Cu2GeSeS2 [Cmc21] / HSE06 / calculated minimum direct band gap 1.29 eV / calculated SOC-corrected band gap 1.28 eV
stannite CuZn2GaS4 / r2SCAN / calculated minimum direct band gap 1.73 eV